Crystal & Symmetry & System & Method & Remark & Result \\
\hline
an O dangling bond (backed by two Al) near the interface of amorphous Al2O3 on monolayer MoS2 & - & 1.3 Å into the amorphous Al2O3 from interface 1 & HISS & one site in one model; a metastable level in HSE06; the defect moves or rebonds away from this site; the same calculation in HSE06 missed its lab check & E(0/-1) − E$_{v}$, 1L-MoS$_{2}$ 0.53 eV \\
zinc-blende SiGe & - & Ta replacing Si ($\mathrm{Ta_{Si}}$), an ordered alloy, charge 0, spin 1/2, about D2d symmetry, nucleus: Ge with 4 Si at 2.39 to 2.40 Å, 6.07 Å from the atom with the most spin, mean of 8 alike & r2SCAN on HSE06 geometries & the isotropic part lacks core polarization & isotropic ⁷³Ge hyperfine constant -0.38 MHz; uniaxial part (A∥ − A$_{iso}$)/2 of the Ge-73 hyperfine tensor -0.10 MHz \\
TiN & Fm$\bar{3}$m, no. 225 & In diffusion by exchange with a vacancy, on N's site, paired with a vacancy of N & DFT-r2SCAN & not checked against measurements; an upper bound; activation energies built on it missed their lab check & migration barrier in all three dimensions 3.26 eV; highest saddle-point energy for solute jumps, relative to the most stable solute–vacancy pair 1.52 eV \\
MFM capacitor at V = 0 (film: Pca21 Hf$_{0.5}$Zr$_{0.5}$O$_{2}$ (001), both electrodes: Zr (0001)) & - & 8 cation planes thick, ordered alloy, hcp Zr strained to fit the film, abrupt single-domain model, polarization counted from cubic fluorite & PBEsol on r2SCAN+rVV10 geometries & not checked against measurements; the electrode is strained by up to 6.6%; an electrode reconstructed & electric field in the film perpendicular to the interfaces (positive in the polarisation direction) 3.3 MV/cm \\
gaseous HfI4 & - & name: hafnium tetraiodide & binary-encounter-Bethe (BEB) theory on G0W0 levels//ωB97X-D3(BJ) & not checked against measurements & total electron-impact ionization cross section at 70 eV 25.6 Å²; total electron-impact ionization cross section at 100 eV 23.4 Å²; total electron-impact ionization cross section at 200 eV 16.9 Å²; total electron-impact ionization cross section at 500 eV 9.26 Å²; total electron-impact ionization cross section at 1000 eV 5.46 Å² \\
(101)-oriented alpha-cristobalite SiO$_{2}$ with a silanol number of 4.9 OH/nm2 (all single silanols) & - & reaction O-SiH2(NEt2)* + OH → O-SiH2(NEtCHMe)* + H2O (hydrogen abstraction by a radical; following O-H* + SiH2(NEt2)2 → O-SiH2(NEt2)* + HNEt2; the grafted Si is bonded to one O of the surface), 1.63 nm² cell & RPBE//r2SCAN+rVV10 & not checked against measurements & energy of reaction ΔE$_{r}$ (reactants and products both separated) -1.21 eV; reaction energy ΔE$_{r}$ before product desorption, referenced to the separated reactants -1.27 eV; energy cost of releasing the product molecule from the surface into the gas phase 0.06 eV \\
the reaction Co(EtCp)2* → Co(cyclo[C(CHCH3)CHCHCHCH])(EtCp)* + H* on Si-terminated CoSi2(111) precovered with 2.0 (EtCp) per nm² & - & 1.49 nm² cell & RPBE//rev-vdW-DF2 & the layer rearranges into a higher form than its reference, and a lower one may exist; the search may have missed a lower arrangement of the layer; the reactant is unbound in this method, so this means little & activation energy (E$_{a}$) relative to the adsorbed reactant state 2.52 eV \\
monoclinic ZrO2 & P21/c & C on O's site, on the O site with 3 Zr neighbours at a mean 2.09 Å, net spin 1 μB at charge +1 and 0 μB at charge 0, in a metastable form at charge 0 & DFT-r2SCAN & one charge is never the lowest (negative U); such values missed their lab check & energy released on relaxing charge state +1 from the equilibrium geometry of charge state 0 to its own 1.01 eV; Huang–Rhys factor in charge state +1, starting from the geometry of charge state 0 21; ħω_eff, charge state q = +1, along the +1/0 configuration coordinate 42 meV; energy released on relaxing charge state 0 from the equilibrium geometry of charge state +1 to its own 0.95 eV; Huang–Rhys factor in charge state 0, starting from the geometry of charge state +1 19; ħω_eff, charge state q = 0, along the +1/0 configuration coordinate 41 meV \\